Computed values

crystal, space group, system, functional, result, measured
Li2GeO3, C2/c, -, DFT (r2SCAN), density 4.45 g/cm³; cohesive energy 4.73 eV/atom, "Li2GeO3 (Cmc21): density 3.5 g/cm³ (single crystal, 293 K, ultrasonic velocity)"
K2PdCl4, P4/mmm, -, DFT (r2SCAN), "electronic permittivity 2.66; lowest optical vibration at Γ 79 cm⁻¹; highest vibration at Γ, with the longitudinal shift 334 cm⁻¹", -
BiThTe, P4/nmm, -, vdW-DF-cx, net magnetic moment 0.0 μB per atom, -
LaZnPO, #129, -, DFT (r2SCAN), density 5.76 g/cm³; energy above competing phases -112 meV/atom; cohesive energy 4.99 eV/atom, -
Mg4Hf3TiRh8, #221, -, DFT-PBEsol, net magnetic moment 0.0 μB per atom, -
KAgO2, #63, temperature: 300, "Boltzmann equation in PET-MAD, on a structure that the potential relaxed and DFT didn't", "mean lattice thermal conductivity at 300 K by the Boltzmann equation in a learned potential 4.61 W/(m K); lattice thermal conductivity in its best direction at 300 K by the Boltzmann equation in a learned potential 10.35 W/(m K); lattice thermal conductivity in its worst direction at 300 K by the Boltzmann equation in a learned potential 1.30 W/(m K); ratio of the best direction's lattice thermal conductivity to the worst's at 300 K by the Boltzmann equation in a learned potential 7.94; mean lattice thermal conductivity with one isotope of each element at 300 K by the Boltzmann equation in a learned potential 4.65 W/(m K); mean width of the phonons, as a share of their frequency, at 300 K by the Boltzmann equation in a learned potential 3.0 %", -
AcAgSn, #194, -, DFT (r2SCAN), logarithmic mean energy of the phonons that couple in r2SCAN 9.0 meV; product of λ and the phonons' mean square energy in r2SCAN 13 meV², -
LiCd2Bi, #123, -, DFT (r2SCAN), net magnetic moment 0.0 μB per atom, -